DFT results

MACE-MPA-0 (machine-learned potential) gives I substituting for Se (I$_{Se}$) in W$_{2}$S$_{3}$Se (space group P3m1) (sublattice concentration 1/4) (remark: doubtful: it includes the strain energy of another functional's geometry) a substitutional energy of 1.4 eV.